Computed values

Hf3Si2 on CdTe(001) / r2SCAN with HSE06 band edges (remark: this method failed a lab check: a barrier's change between two contacts on one III–V crystal; this method failed a lab check: a barrier's change between two nitrides or other such compounds on Si or Ge) / electron barrier: 0.49 eV / hole barrier: 0.76 eV